Calculated properties

MgZnSn2O6 (R3) by PBEsol (remark: doubtful) -> harmonic mean of the directional hole effective masses 2.020 m₀
WMoS4 (P-6m2) by vdW-DF -> harmonic mean of the directional hole effective masses 0.848 m₀
SrBrI, sheet by PW91 -> harmonic mean of the directional hole effective masses 0.823 m₀
Rb4ZnHgCl8 (Pm) by r2SCAN+rVV10 (remark: doubtful) -> harmonic mean of the directional hole effective masses 1.357 m₀
Ga4SeS3 (P3m1), (0001)-plane biaxial strain: +0.8% by PBE+D3 -> harmonic mean of the directional hole effective masses 0.323 m₀
YSc3O6 (R3), [0001] axis strained uniaxially by +0.8% by PBE (remark: doubtful) -> harmonic mean of the directional hole effective masses 1.147 m₀
AlLuTa2O8 (P2) by PBEsol -> harmonic mean of the directional hole effective masses 1.629 m₀
MgCd2ZnSe4 (I-4), +2.4% biaxial strain in the (001) plane by WC -> harmonic mean of the directional hole effective masses 0.244 m₀
Si2GeO6 (C2), (001)-plane biaxial strain: +0.75% by PBEsol (remark: doubtful) -> harmonic mean of the directional hole effective masses 3.259 m₀
CdZrO2Br2 (P4mm) by GLLB-SC (remark: doubtful) -> harmonic mean of the directional hole effective masses 1.706 m₀
InGa3TeSe3 (P3m1), (0001)-plane biaxial strain: -2.4% by PBE+D3(BJ) -> harmonic mean of the directional hole effective masses 0.295 m₀
Zn5S2SeTe2 (C222) by LDA -> harmonic mean of the directional hole effective masses 0.246 m₀
zinc-blende BP (F-43m) by PBE -> harmonic mean of the directional hole effective masses 0.280 m₀
AuInO3 (C2/c), -3% biaxial strain in the (010) plane by PBE (remark: doubtful) -> harmonic mean of the directional hole effective masses 1.165 m₀
W2Mo2S5Se3, two-dimensional structure, uniaxial ΔL/L_0 = +3.6% along the in-plane direction orthogonal to a shortest lattice vector by r²SCAN -> harmonic mean of the directional hole effective masses 2.029 m₀, E_strain 14.41 meV per atom, σ_2D (uniaxial, tensile positive) 4.205 N/m
cubic lead hafnate (Pm-3m) by r2SCAN+SOC -> harmonic mean of the directional hole effective masses 0.458 m₀